Simulation summary

α-cristobalite SiO<sub>2</sub>(101) slab bearing 4.9 single silanols (≡Si-OH) per square nanometer of surface, band of the bend of CH bonded to two C and Hf (mixed with the C-C stretch of CH bonded to two C and Hf; the highest in wavenumber of 5 such; 2 modes per cell) at the reacting site after the step O-Hf(C5H5)(NMe2)(OH)* + H2O → O-Hf(C5H5)(OH)2* + HNMe2 (earlier: HfCp(NMe2)3 binds at O-H and loses NMe2 as HNMe2, then H2O replaces the grafted group's NMe2 with OH, releasing HNMe2), simulation cell of 1.6 nm²
functional: r²SCAN+rVV10
remark: the product may have lower forms
assigned motion's contribution to the vibrational band: 57 %